First-principles data

Crystal	Space group	System	Functional	Result	measured
In	I4/mmm	-	DFT (PBE)	density 6.929 g/cm³; mean distance to the nearest neighbour 3.353 Å	density = 7.31 g/cm³ (A6, 298 K)
(110) L21 MnCo₂Si surface	-	5.9 Å film	MACE-MPA-0 (machine-learned potential)	surface energy 1.94 J/m²	-